Simulation summary

Ra2La2Cu2Ti2O11 [P4/mmm, no. 123] by r²SCAN+U → magnitude of the Cu spin magnetic moment with spin-orbit coupling 0.58 μ_B